Simulation summary

pristine cobalt (0001) substrate, adsorbed product of the step MoO2Cl2 → MoO2Cl* + Cl*, coverage 1.19 × 10¹⁴ cm⁻² by r2SCAN on r2SCAN+rVV10 geometries (remark: the product may have lower forms) -> Φ_(surface+adsorbate) 5.29 eV
freestanding (001)-oriented Hf0.5Zr0.5O2 thin film 6 cation layers thick, cut from the ferroelectric orthorhombic Pca2_1 phase, P along c, Hf and Zr in alternate planes, 1×2 periodicity, 2 OH⁻ on the positive polar surface and 2 H⁺ on the negative polar surface, doping 2 Sm_Hf and 1 V_O per 53 Å², dopant sites in the top cation layer of the positive polar surface by r2SCAN+rVV10 (remark: not checked against measurements; includes a lasting rearrangement of the host; sensitive to the arrangement of H) -> ΔE_vac(doped) − ΔE_vac(undoped) with ΔE_vac taken as positive minus negative polar face -0.27 eV
wurtzite AlN (P63mc), Pd on Al's site, charge 0, spin 3/2, about C3v symmetry, nucleus: Pd with 4 N at 2.08 to 2.10 Å, part of the defect and with the most spin by r2SCAN on HSE06 geometries -> net unpaired spin inside the atomic Voronoi polyhedron 1.372 electrons
Y/Nb co-doped orthorhombic Pbcn HfO2 with 6.25% Y and 6.25% Nb on the cation sites, -2% biaxial strain relative to the polar phase's (001) plane, lowest-energy orientation for this phase, one Hf28Y2Nb2O64 SQS cell by DFT (r2SCAN) (remark: not checked against measurements) -> ΔE relative to the polar Pca2_1 film -15.5 meV per formula unit
4H-SiC, Ca at the C position, 4H polytype, hexagonal C site, charge state +2, Ca relaxed off-center by PBEsol (partly with r2SCAN force constants) + T-matrix (remark: not checked against measurements; the defect's scattering is probably a little low; a charged defect's resonance can depend on the cell's size; rough, as its electronic state depends on the k-points) -> lowest frequency of resonant phonon scattering, identified from phase shifts, sharp or broad 3.7 THz
zinc-blende GaP (F-43m), Mg on Ga's site next to interstitial H, charge 0, Cs symmetry, local vibrational mode: the 5th highest of 6, a bend or wag of H across its bond to P by DFT (r2SCAN) (remark: the cell may be too small; may lie within the host's longitudinal optical band) -> ω_harm 418 cm^-1
Cu(111) slab with a single Rh-for-Cu substitution at 4.1 Å depth by BEEF-vdW on rescaled rev-vdW-DF2 geometries (remark: the same calculation in rev-vdW-DF2 missed its lab check on pure metals) -> substitutional energy of Rh at the Cu site (μ_Rh and μ_Cu from the pure solids) -0.14 eV
β-Si3N4(0001) with 6.0 F and 6.0 NH per nm², etch step (*N)SiF3 + COF2(g) → *N(COF) + SiF4(g) (COF2 breaking the last Si-N back bond; once the site has reacted with 2 HF), 1.50 nm² cell by r2SCAN+rVV10 -> change in zero-point energy from the adsorbed reactant to the transition state -0.04 eV, zero-point energy correction to the TS energy with respect to the isolated reactants -0.02 eV, ZPE correction to the reactant adsorption energy 0.02 eV, vibrational zero-point energy of the separated products relative to that of the separated reactants 0.00 eV